r²SCAN on r²SCAN+rVV10 geometries gives a surface Rh atom (bonded to H and 9 Rh; level with the adsorbate-free surface's top heavy atom; one of 2 alike) beside reacted EtSH (split into C2H5S (on Rh) and H (on Rh)) on bare Rh(111) (coverage 1.01 per nm²) (remark: other products may be lower) a Bader charge of Rh (ground state) of -0.01 e and a Bader charge of Rh (with the core hole, counting its charge) of -0.13 e.